Task: estimate the DFT (r2SCAN) result for a neutral missing oxygen atom (V_O) in BaMnB2O5 (space group P21/c, No. 14) (O-rich).
Answer: formation enthalpy 5.78 eV

Task: estimate the DFT (r2SCAN) result for a neutral missing oxygen atom (V_O) in NaNiAsO4 (space group R-3, No. 148) (O-rich).
Answer: formation enthalpy 2.40 eV

Q: What does DFT (r2SCAN) give for a neutral missing carbon atom (Va_C) in V2ReC (vanadium rhenium carbide) (space group P63/mmc, No. 194) (C-rich)?
A: The formation enthalpy is 2.12 eV.

Task: estimate the r2SCAN+rVV10 result for a neutral missing selenium atom (Va_Se) in CrVSe3 (chromium vanadium selenide) (space group R-3, No. 148) (Se-rich).
Answer: formation enthalpy 2.77 eV

Task: estimate the r2SCAN+rVV10 result for a neutral Mg vacancy in Mg3CdTe4 (space group P-43m) (Mg-rich).
Answer: formation enthalpy 4.35 eV

Task: estimate the r2SCAN+rVV10 result for a neutral missing silver atom (V_Ag) in Ag2HgGeTe4 (space group I-42m, No. 121) (Ag-rich).
Answer: formation enthalpy 0.30 eV

Task: estimate the DFT (r2SCAN) result for a neutral missing oxygen atom (V_O) in brownmillerite Ca2MnAlO5 (O-rich).
Answer: formation enthalpy 4.13 eV

Task: estimate the DFT (r2SCAN) result for a neutral missing oxygen atom (V_O) in CaMg3O4 (calcium magnesium oxide) (space group Cmmm, No. 65) (O-rich).
Answer: formation enthalpy 7.08 eV

Task: estimate the DFT (r2SCAN) result for a neutral missing nitrogen atom (V_N) in Ti3AlN (titanium aluminum nitride) (space group Pm-3m, No. 221) (N-rich).
Answer: formation enthalpy 3.67 eV

Q: What does hybrid DFT (HSE06) give for a neutral missing oxygen atom (V_O) in YAsO3 (space group Pnma, No. 62) (O-rich)?
A: The formation enthalpy is 4.15 eV.

Q: What does DFT (r2SCAN) give for a neutral missing nitrogen atom (V_N) in Th2AsON (space group P3m1, No. 156) (N-rich)?
A: The formation enthalpy is 3.76 eV.

Task: estimate the DFT (r2SCAN) result for a neutral missing oxygen atom (V_O) in MgIrO4 (magnesium iridium oxide) (space group Cmmm, No. 65) (O-rich).
Answer: formation enthalpy 1.96 eV

Task: estimate the hybrid DFT (HSE06) result for a neutral missing oxygen atom (V_O) in BaLaGa3O7 (barium lanthanum gallium oxide) (space group Cmm2, No. 35) (O-rich).
Answer: formation enthalpy 4.05 eV

Task: estimate the DFT (r2SCAN) result for a neutral missing nitrogen atom (V_N) in BeGeN2 (space group Pna21, No. 33) (N-rich).
Answer: formation enthalpy 3.72 eV

Task: estimate the DFT (r2SCAN) result for a neutral missing oxygen atom (V_O) in BiScO4 (bismuth scandium oxide) (space group P2/c, No. 13) (O-rich).
Answer: formation enthalpy 1.41 eV

Q: What does DFT (r2SCAN) give for a neutral missing iron atom (V_Fe) in intermetallic Fe3Pt4Ga (space group P4/mmm, No. 123) (Fe-rich)?
A: The formation enthalpy is 0.17 eV.

Task: estimate the DFT (r2SCAN) result for a neutral missing silver atom (V_Ag) in K2AgP (potassium silver phosphide) (space group Cmcm, No. 63) (Ag-rich).
Answer: formation enthalpy 1.58 eV

Q: What does r2SCAN+U give for a neutral missing oxygen atom (V_O) in CoCr2O4 spinel (O-rich)?
A: The formation enthalpy is 5.80 eV.

Task: estimate the DFT (r2SCAN) result for a neutral missing copper atom (V_Cu) in enargite-type Cu3SbS4 (Cu-rich).
Answer: formation enthalpy 0.62 eV

Q: What does r2SCAN+rVV10 give for a neutral Bi vacancy in BaBiAs2 (space group C2/m) (Bi-rich)?
A: The formation enthalpy is 1.21 eV.

Q: What does DFT-PBEsol give for a neutral missing copper atom (V_Cu) in intermetallic Zr4PtCu (space group I422, No. 97) (Cu-rich)?
A: The formation enthalpy is 1.43 eV.

Task: estimate the DFT (r2SCAN) result for a neutral O vacancy in Mn2Sc2O7 (space group Fd-3m) (O-rich).
Answer: formation enthalpy 2.87 eV

Q: What does r2SCAN+U give for a neutral missing oxygen atom (V_O) in Li5Ni2Fe5O12 (lithium nickel iron oxide) (space group Cm, No. 8) (O-rich)?
A: The formation enthalpy is 4.16 eV.

Task: estimate the r2SCAN+U result for a neutral O vacancy in Ni5HfO4(BO3)2 (space group Pbam) (O-rich).
Answer: formation enthalpy 4.91 eV

Task: estimate the r2SCAN+rVV10 result for a neutral missing germanium atom (V_Ge) in AgGe3Te4 (space group Pm, No. 6) (Ge-rich).
Answer: formation enthalpy 0.33 eV

Task: estimate the DFT (r2SCAN) result for a neutral O vacancy in BaBi2O4 (space group C2/m) (O-rich).
Answer: formation enthalpy 3.65 eV

Task: estimate the DFT (r2SCAN) result for a neutral missing oxygen atom (V_O) in quadruple perovskite CaCu3Mn4O12 (space group Im-3, No. 204) (O-rich).
Answer: formation enthalpy 3.02 eV

Q: What does r2SCAN+rVV10 give for a neutral missing tellurium atom (V_Te) in AgZn2InTe4 (silver zinc indium telluride) (space group I-42m, No. 121) (Te-rich)?
A: The formation enthalpy is 2.36 eV.

Q: What does DFT (r2SCAN) give for a neutral missing iron atom (V_Fe) in intermetallic Fe3Ir8 (space group C2/m, No. 12) (Fe-rich)?
A: The formation enthalpy is 2.09 eV.

Q: What does r2SCAN+rVV10 give for a neutral missing zinc atom (V_Zn) in MgZnO2 (magnesium zinc oxide) (space group P3m1, No. 156) (Zn-rich)?
A: The formation enthalpy is 6.55 eV.

Task: estimate the DFT (r2SCAN) result for a neutral missing calcium atom (V_Ca) in PbSb2O6-type CaSb2O6 (space group P-31m, No. 162) (Ca-rich).
Answer: formation enthalpy 13.05 eV

Q: What does DFT (r2SCAN) give for a neutral missing copper atom (V_Cu) in Cu2CdSnTe3S (space group Cm, No. 8) (Cu-rich)?
A: The formation enthalpy is 0.25 eV.